When Al3Ga2N4P in I-4m2, tetragonal is calculated with PET-OMAD-S (machine-learned potential), the bulk modulus B is 160 GPa.
We ran PET-OMat-S+D3(BJ) (machine-learned potential) on Rb3K2LiBi2 in R-3m and found that its bulk modulus B is 13 GPa.
We ran PET-OMat-S (machine-learned potential) on Hf8Zn in I4/mmm, tetragonal and found that its bulk modulus B is 94 GPa.
When Ba3FeMn2O9 in P3m1, trigonal is calculated with MACE-MPA-0 (machine-learned potential) (remark: doubtful), the bulk modulus B is 114 GPa.
We ran MACE-MPA-0 (machine-learned potential) on CSi7Sn8 in R3m, rhombohedral and found that its bulk modulus B is 67 GPa.
We ran PET-MAD-S 1.6+D3(BJ) (machine-learned potential) on ordered In0.5Al0.5Cl3 in C2, monoclinic and found that its bulk modulus B is 20 GPa.
We ran PET-OMat-S (machine-learned potential) on Pd7Ti in P-6m2, hexagonal and found that its bulk modulus B is 173 GPa.
We ran r2SCAN on AsBIn2P2 in Cm, monoclinic and found that its bulk modulus B is 80 GPa.
We ran HSE06 on PdNi2InSb in P3m1 and found that its bulk modulus B is 133 GPa.
When AgInOS in P21/c, monoclinic is calculated with MACE-MPA-0 (machine-learned potential) (remark: doubtful), the bulk modulus B is 47 GPa.
When BrGaO in Pmmn, orthorhombic is calculated with rVV10, the bulk modulus B is 46 GPa.
We ran r²SCAN+D3(BJ) on NbSeTe in P-3m1, trigonal and found that its bulk modulus B is 39 GPa.
We ran PBEsol on AlHfZr in P63/mmc, hexagonal and found that its bulk modulus B is 114 GPa.
When La2FeTe in R-3m (on the lattice of La2GaTe) is calculated with SevenNet-l3i5 (machine-learned potential) (remark: doubtful: it relaxed to a cell whose proportions differ from the given one's by over 8%), the bulk modulus B is 20 GPa.
We ran r2SCAN on Pb3Pd2Zr in Fmm2, orthorhombic and found that its bulk modulus B is 87 GPa.
We ran PBEsol on Ag3AuO6 in P1, triclinic and found that its bulk modulus B is 91 GPa.
We ran PBEsol on Al6CoNiRh4 in C2/m, monoclinic and found that its bulk modulus B is 201 GPa.
We ran PBEsol on AgRhSi2 in P21/m and found that its bulk modulus B is 125 GPa.
We ran SevenNet-0 (machine-learned potential) on MgPd2Y3 in P4/mmm, tetragonal and found that its bulk modulus B is 57 GPa.
We ran PET-OMAD-S (machine-learned potential) on As8Pb3SiZn4 in C2, monoclinic and found that its bulk modulus B is 55 GPa.
When Mg2Se4Sn in Cmc21, orthorhombic is calculated with MACE-MPA-0 (machine-learned potential), the bulk modulus B is 36 GPa.
When B6ScV2 in P6/mmm, hexagonal (P6/mmm order with 42% unlike pairs) is calculated with PET-OMat-S (machine-learned potential), the bulk modulus B is 237 GPa.
When ordered In0.8Al0.2P0.6Sb0.4 in Imm2, orthorhombic is calculated with PET-MAD-S 1.6 (machine-learned potential), the bulk modulus B is 57 GPa.
When CCrGaV in P-3m1, trigonal is calculated with r2SCAN, the bulk modulus B is 199 GPa.
We ran GFN1-xTB (tight binding) on Br2Cu2I2Zn in P1, triclinic and found that its bulk modulus B is 23 GPa.
We ran EAM (force field) on AgAl2Cu2Ni3 in Pmmm, orthorhombic and found that its bulk modulus B is 97 GPa.
Experiment gives MnTe (P63/mmc) a bulk modulus of 54 GPa. We ran r2SCAN on MnTe in I4/m (remark: doubtful: the cell is unstable against strain in DFT) and found that its bulk modulus B is 38 GPa.
When Co2Cu3Pt3 in Pm, monoclinic is calculated with EAM (force field), the bulk modulus B is 182 GPa.
When ZrTa3 in Fm-3m (on the lattice of TiTa3) is calculated with AM05, the bulk modulus B is 224 GPa.
When ordered Mg0.5Hg0.5PbP2 in I-4, tetragonal is calculated with r2SCAN, the bulk modulus B is 56 GPa.
When MgCdS2 in P-4m2 (on the lattice of MgCdSe2) is calculated with r2SCAN, the bulk modulus B is 32 GPa.
When CoPt3 in I4/mmm, tetragonal is calculated with LDA, the bulk modulus B is 286 GPa.